DFT results

Calculations on a (001)-oriented slab of Cu1 Ni1 Te1 (about 12 Å thick, orientation given in the ordered crystal's axes, with manganese in place of the outermost copper) with MS-PBEl yield an E_vac − E_F of 3.83 eV.
Calculations on a (1 1 0)-oriented surface of cubic Co1 Ga1 Mn1 Pt1 (space group No. 216) (d_slab = 8.4 Å) with HSE06 yield an E_vac − E_F of 4.70 eV.
Calculations on a (0 1 0)-oriented surface of orthorhombic dinickel boride (space group No. 62) (d_slab = 9.6 Å) with PBEsol yield an E_vac − E_F of 4.96 eV.
With PBEsol, we obtain for a (1 1 0)-oriented surface of tetragonal Hf1 P2 Sc1 (space group No. 141) (d_slab = 5.5 Å) an E_vac − E_F of 4.02 eV.
With LDA, we obtain for the (001) surface of YCo4Sn6 (space group I-42m) (13.9 Å film) an E_vac − E_F of 4.85 eV.
Calculations on a (11-20)-oriented surface of rhombohedral Bi2 La1 Y1 (space group No. 166) (d_slab = 6.8 Å) with r2SCAN yield an E_vac − E_F of 3.62 eV.
Calculations on the (010) surface of Mg3LaY2Ir3 (space group Amm2) (6.3 Å film) with HSE06 (remark: doubtful) yield an E_vac − E_F of 3.19 eV.
Calculations on a (0001)-oriented slab of Ni2 Sn3 (approximately 11 Å thick, with Au on the outermost Ni sites) with LDA yield an E_vac − E_F of 4.59 eV.
With r2SCAN, we obtain for a (0 1 0)-oriented surface of orthorhombic Ga2 Mg1 Zn6 (space group No. 71) (d_slab = 7.4 Å) an E_vac − E_F of 4.33 eV.
Calculations on a (100) film of Zr2Co2Sn (about 11 Å thick (on the ordered crystal's own axes), with Ir for the outermost Co) with HSE06 yield an E_vac − E_F of 3.42 eV.
Calculations on the (100) surface of BaIn3Bi (space group I4mm) (7.3 Å film) with HISS (remark: doubtful: the cells may differ in a second way, such as a distortion that only some of them made, so their differences needn't come from the stated change) yield an E_vac − E_F of 3.65 eV.
With HSE06, we obtain for a (1 1 0)-oriented surface of monoclinic Ir5 Mo1 (space group No. 12) (d_slab = 10.4 Å) an E_vac − E_F of 5.32 eV.
Calculations on a (10-10)-oriented surface of rhombohedral Au1 Bi2 Sb1 (space group No. 166) (d_slab = 6.2 Å) with r2SCAN+D4+SOC yield an E_vac − E_F of 4.42 eV.
Calculations on a (0 0 1)-oriented surface of monoclinic C2 Mo2 Nb1 W1 (space group No. 4) (d_slab = 18.2 Å) with SOGGA yield an E_vac − E_F of 3.87 eV.
With r2SCAN, we obtain for the (110) surface of Mg4Rh5Zn (space group P4/mmm) (8.7 Å film) an E_vac − E_F of 4.38 eV.
Calculations on a (1 0 0)-oriented surface of tetragonal Al2 In1 Zn2 (space group No. 139) (d_slab = 9.9 Å) with HSE06 yield an E_vac − E_F of 4.43 eV.
Calculations on a (1 1 0)-oriented surface of tetragonal C1 Si4 (space group No. 141) (d_slab = 9.9 Å) with r2SCAN+D3(BJ)-ATM yield an E_vac − E_F of 4.54 eV.
With LDA, we obtain for a (11-20)-oriented surface of rhombohedral Ca1 Cu2 Si1 (space group No. 166) (d_slab = 6.1 Å) an E_vac − E_F of 4.29 eV.
With HSE12s, we obtain for a (1 0 0)-oriented surface of orthorhombic Au3 Cu1 (space group No. 59) (d_slab = 11.6 Å) an E_vac − E_F of 5.00 eV.
Calculations on a (11-20)-oriented surface of rhombohedral Ag1 Cu2 Ni1 (space group No. 160) (d_slab = 6.6 Å) with HISS (remark: doubtful) yield an E_vac − E_F of 4.10 eV.
With WC, we obtain for a (1 1 0)-oriented surface of tetragonal Ti3 W2 Zn1 (space group No. 123) (d_slab = 4.5 Å) an E_vac − E_F of 3.97 eV.
Calculations on the (11-20) surface of RuCoNi2 (space group P-6m2) (3.8 Å film) with r2SCAN (remark: doubtful) yield an E_vac − E_F of 4.19 eV.
With r2SCAN, we obtain for a (1 0 0)-oriented surface of monoclinic Ag1 Mo5 (space group No. 10) (d_slab = 5.3 Å) an E_vac − E_F of 4.11 eV.
With HSE06, we obtain for the (10-10) surface of CaCd2 (space group P63/mmc) (10.3 Å film) an E_vac − E_F of 3.19 eV.
With HSE06, we obtain for a (10-10)-oriented surface of rhombohedral Al2 Co3 Mo3 (space group No. 155) (d_slab = 8.0 Å) an E_vac − E_F of 4.46 eV.
With r2SCAN, we obtain for a (10-10)-oriented surface of hexagonal Al1 Pt1 Th1 (space group No. 189) (d_slab = 12.5 Å) an E_vac − E_F of 2.95 eV.
Calculations on a (11-20)-oriented surface of hexagonal Au3 Pt1 (space group No. 187) (d_slab = 8.4 Å) with HISS yield an E_vac − E_F of 4.90 eV.
With BLYP, we obtain for the (010) surface of Ni3Sb2As2 (space group P21/c) (12.7 Å film) an E_vac − E_F of 4.24 eV.
Calculations on a (0 1 0)-oriented surface of monoclinic Ag5 Se6 Sn1 (space group No. 12) (d_slab = 11.6 Å) with r2SCAN yield an E_vac − E_F of 5.03 eV.
Calculations on a (010)-oriented slab of Ni1 Pt5 (approximately 12 Å thick, with Cu on the outermost Pt sites) with vdW-DF2 yield an E_vac − E_F of 4.80 eV.
Calculations on a (1 1 0)-oriented surface of tetragonal Ag4 In1 Sc5 (space group No. 123) (d_slab = 9.6 Å) with r2SCAN yield an E_vac − E_F of 3.74 eV.
Calculations on a (1 1 0)-oriented surface of cubic Au1 In1 Mg1 (space group No. 216) (d_slab = 9.1 Å) with TASK yield an E_vac − E_F of 3.77 eV.